The (210) surface of PdSe in P42/m was studied in r2SCAN, where its specific surface energy equals 0.8 J/m2.
SmHfF7 in P21 was studied in r²SCAN+rVV10, where its ΔE_f equals -4.3 eV per atom.
Cu2HgIn2S5 in C2221 was studied in HSE06, where its computed smallest valence-to-conduction band separation at the same k-point equals 0.94 eV and its computed band gap including spin-orbit coupling equals 0.94 eV.
Na2ZnRhO4 in P2/c was studied in HSE06 (remark: the magnetic order is undecided), where its largest atomic magnetic moment equals 0.59 μ_B, its magnetization equals 0.00 T and its energetic preference for ferromagnetism over the lowest-lying alternative ordering equals -1 meV per magnetic atom.
The (01-12) surface of La2Ir7 in R-3m was studied in r2SCAN, where its specific surface energy equals 1.9 J/m2.
PdAuSb2 in P-3m1 was studied in r2SCAN, where its volume equals 22 Å^3/atom.
Within r²SCAN+rVV10, at 300 K with vibrations, BiRuSe in P21/c is found to have an equilibrium volume at 300 K (r2SCAN + phonons) of 21.11 Å^3/atom.
Within r²SCAN+rVV10, chalcopyrite MgSiAs2 is found to have a crystallographic density D_x of 3.63 g cm⁻³, an energy relative to competing phases of -22 meV per atom and a cohesive energy E_c of 3.60 eV per atom.
The (1 1 0) surface of Sr2InRuO6 in C2/m was studied in r2SCAN, where its specific surface energy equals 1.5 J/m2.
Within derived from a search for surface states (r²SCAN+rVV10), ordered ZnTe0.875Se0.125 in F-43m is found to have a surface-to-bulk band gap ratio (semilocal DFT) of 100 %.
Within r²SCAN+U, NiZrO3 in R-3 is found to have a crystallographic density D_x of 5.75 g cm⁻³ and an energy relative to competing phases of 123 meV per atom.
Within r2SCAN, SrPbLa8Si6O26 in P3 is found to have a ΔE_f of -3.5 eV per atom.
Within r²SCAN0, Sc8SnSi7O28 in Cm is found to have a magnetic moment per atom of 0.0 Bohr magnetons per atom.
Within PBEsol, anti-rutile Ti2N is found to have a weighted surface energy of the Wulff shape of 2.646 J/m2, a surface area fraction of the dominant form on the equilibrium crystal shape of 36 %, a Wulff shape flatness of 1, a Wulff shape elongation of 1.07, an equilibrium morphology sphericity of 0.95 and a formation energy at a particle size of 5 nm of -1.212 eV per atom.
Within GW (G0W0@r²SCAN), C6H18B10O2 in P-1 is found to have a computed VBM–CBM gap of 8.4 eV.
Ti5MoN6 in C2/m (compare: mixture) was studied in RPBE, where its volume calculated with the RPBE functional equals 9.83 Å^3/atom and its E_form (GGA-RPBE) equals -1.278 eV per atom.
Within r2SCAN, the (1 0 1) surface of BaAgSF in P4/nmm is found to have a specific surface energy of 0.6 J/m2.
Within r2SCAN, the (0 0 1) surface of La3Pt4In7 in C2/m (remark: on (001), with the saddle 0.84 eV below the gas) is found to have a r²SCAN barrier height E_b for dissociative chemisorption of gaseous H2O of 0.00 eV.
Zr3TaSi2 in Fmm2 was studied in r²SCAN+rVV10, where its volume equals 18 Å^3/atom.
Within r²SCAN+rVV10, the (0 2 1) surface of ZrSi2-type HfGe2 is found to have a specific surface energy of 1.3 J/m2.
Within r2SCAN, Cd as a dilute alloying solute in hR24-WB3 is found to have an E_sol(Cd_W) of 5.16 eV, an enthalpy of solution of Cd substituting for W at the solubility limit of 5.16 eV and a volume change per Cd atom substituting for W of 7.3 Å^3.
Within r2SCAN, NaYI4 in P2/c is found to have an incompressibility of 8 GPa.
Within derived from HSE06, and from the study of doping limits (r²SCAN+rVV10, against HSE06's band edges), K2BaSnTe4 in I-42m is found to have an energy difference between the n-type and p-type doping limits of 0.39 eV.
orthorhombic LaYO3 in Pnma was studied in a search for surface states (r²SCAN) (remark: may differ on a face or cut of like energy), where its computed energy depth to which empty surface states extend into the bandgap equals 0.99 eV, its computed intrusion of filled surface bands into the bulk gap equals 0.38 eV and its computed part of the energy gap E_g taken up by surface states equals 1.38 eV.
Be in an interstitial position in Ni7Si3 in C2/m was studied in r2SCAN, where its effective volume of one added beryllium atom equals 12.1 Å^3 and its Be-induced change in net cell magnetic moment (one atom added) equals 0.00 μ_B.
Within the study of adsorption in BEEF-vdW (on RPBE's structures), the (0 0 1) surface of TcIr2 in Cmcm is found to have a standard deviation of the oxygen adsorption energy over the BEEF-vdW ensemble of 0.16 eV, a σ(E_ads) of CO from the BEEF-vdW ensemble of 0.14 eV and a BEEF-vdW ensemble uncertainty in the adsorption energy difference between O and CO of 0.21 eV.
Sc6MnRu5 in Immm was studied in r2SCAN, where its largest atomic magnetic moment equals 3.89 μ_B, its magnetization equals 0.00 T, its spin polarization ratio at the Fermi energy (absolute value) equals 0.00 % and its energetic preference for ferromagnetism over the lowest-lying alternative ordering equals -39 meV per magnetic atom.
Within r²SCAN+rVV10, a neutral Se vacancy in TbBiSe3 in R3m (remark: 4f moments left out) is found to have a M_tot(with vacancy) − M_tot(pristine) of 0.00 μ_B.
The (1-34) surface of CaMg8Hg3S12 in P1 was studied in r2SCAN, where its specific surface energy equals 0.6 J/m2.
Within r2SCAN, the (1 0 0) surface of LiSr3Pd in Pnma is found to have a vacuum work function of 2.7 eV.
Within r²SCAN+rVV10, the (1 1 2) surface of AgCuZnSnTe4 in I-4 (remark: may be polar) is found to have a specific surface energy of 0.5 J/m2.
A neutral S vacancy in Ca2Sb2S5 in P21/c (S-rich) was studied in r²SCAN+rVV10, where its formation energy E_f equals 1.7 eV.